F11I2Sb2 [No. 5]
functional: vdW-DF2
volume: 19 Å³/atom

AuBiF4 [No. 65]
functional: PET-MAD-S 1.6+D3(BJ) (machine-learned potential)
formation energy: -1.7 eV/atom

MgSnN2 [P-6m2]
functional: MACE-MPA-0 (machine-learned potential)
lowest optical phonon at the zone centre (negative if imaginary): 181.1 cm⁻¹

ψ-Au3In2
functional: PET-MAD-S 1.6 (machine-learned potential)
volume: 21 Å³/atom